When Sn3GeO8 (space group R-3) is calculated with GGA-PBEsol, the volume per atom is 10.5 Å³ per atom.

When CdZn₄Se₄Te (space group R3m) is calculated with Stillinger-Weber (force field), the Voigt–Reuss–Hill shear modulus is 28.92 GPa, the modulus of elasticity (Hill average) is 76.01 GPa, the elastic tensor component C11 is 125.3 GPa, the elastic tensor component C12 is 55.77 GPa, the elastic tensor component C13 is 41.45 GPa and the elastic tensor component C33 is 95.12 GPa.